First-principles data

bilayer of GaSe-type In2SSe (S-In-In-Se from the bottom) on InSe in AbbA CbbC stacking, sites lettered from the bottom, anions in capitals, strained to a common lattice by optB86b-vdW (remark: not checked against measurements; sensitive to the choice of valence shells) → energy referenced to the AbbA BaaB stacking configuration -6.88 meV per unit cell, vdW gap d_vdW (atomic plane to atomic plane) 2.904 Å
antiparallel bilayer of GaSe-type InTe midway between AbbA BaaB and AbbA CbbC stacking, sites lettered from the bottom, anions in capitals by HSE06-D3(BJ) on r2SCAN+rVV10 geometries (remark: not checked against measurements; sensitive to the layer spacing, which this method didn't relax) → energy referenced to the AbbA BaaB stacking configuration 30.83 meV per unit cell